cleavage of the Si–Ge bond by HF in water for the SiH2(GeH3)-GeH3 cluster model of SiGe, 4 additional explicit water molecules, 1 M etchant, associative mechanism by ωB97M-V/SMD//B3LYP-D4 (remark: this method missed its lab check; a structure keeps a stray imaginary mode) -> electronic energy of the second intermediate (bond cleaved, new group on the central atom) relative to the separated reactants 33.2 kJ mol⁻¹